First-principles data

InCu$_2$Sn$_4$ in R$\bar{3}$m, #166 / r2SCAN / formation energy from the elements 0.07 eV atom⁻¹
Rb$_4$ZnSb$_2$ in R$\bar{3}$m, #166 / r2SCAN / calculated energy band gap 1.18 eV
HfPd$_2$Mg in P6$_3$/mmc, #194 / r2SCAN / atomic volume 17.6 Å3/atom
ScBiSe in I4/mmm, #139 / PBEsol / shear modulus (VRH average) 27.05 GPa / VRH Young's modulus 71.66 GPa / C11 120.1 GPa / C12 73.55 GPa / C13 25.93 GPa / C33 127.2 GPa
LiTiRhSi in F$\bar{4}$3m, #216 / PBEsol / shear modulus (VRH average) 91.54 GPa / VRH Young's modulus 232.1 GPa / C11 237.5 GPa / C12 131.1 GPa / C44 131.7 GPa
CdCN$_2$ in I$\bar{4}$m2, #119 / r²SCAN-L / hole effective mass m$_h$* harmonically averaged over directions 0.969 m0
MnRh$_2$Al$_3$ in P4/mmm, #123, biaxial ε$_∥$ = +1.5%, (001) plane / r2SCAN / density of states within about 0.2 eV of the Fermi energy 0.294 states/eV per atom / electron spin polarization in an energy window around E$_F$ 19.70 % / largest atomic spin magnetic moment 3.088 μ_B / energy difference ΔE with respect to the unstrained lattice 4.262 meV/atom / direction-averaged in-plane stress σ$_{ip}$ (positive for tension) 3.090 GPa
RbAlCl$_6$ in P1, #1 / r2SCAN / calculated energy band gap 3.16 eV